hybrid DFT (HSE06) predicts that interstitial O in InGaZnO4 [P2/m] (Ga and Zn ordered in rows, charge +1, spin 1/2, about Cs symmetry, nucleus: O with 1 Zn at 2.00 Å and 3 In at 2.15 to 2.18 Å, 3.8 Å from the atom with the most spin, mean of 2 alike) (remark: the state is in doubt) has a ¹⁷O A_iso of -5.04 MHz, an anisotropic ¹⁷O hyperfine coupling constant b (A∥ = a + 2b) of -4.64 MHz, an e²qQ/h for ¹⁷O of 0.92 MHz, an asymmetry parameter η of 0.63, a N↑ − N↓ in the atom's Voronoi cell of 0.026 electrons and a l = 0 projected spin population in the atom's PAW sphere of 0.001 electrons.
PBEsol on HSE06 geometries predicts that As on O's site in monoclinic HfO2 [P21/c] (charge 0, spin 1/2, on the O site with 3 Hf at a mean 2.08 Å, about C1 symmetry, nucleus: O with 3 Hf at 2.06 to 2.14 Å, 3.14 Å from the atom with the most spin) (remark: this charge is never the stable one) has a ¹⁷O A_iso of -8.85 MHz, an anisotropic ¹⁷O hyperfine coupling constant b (A∥ = a + 2b) of -3.34 MHz, an e²qQ/h for ¹⁷O of -0.67 MHz and a N↑ − N↓ in the atom's Voronoi cell of 0.033 electrons.